Calculated properties

## uncoated RuO₂(110) substrate, ordered monolayer of the sulfonic acid C4H10O3S (R-SO3H → RSO3* + H*, R = butyl, H* on a surface anion), 5.1 molecules/nm², 2 per cell
BEEF-vdW on rev-vdW-DF2 geometries results
remark: not checked against measurements; r2SCAN+rVV10's magnetism here may be an artefact
work function of the unfunctionalized surface: 5.78 eV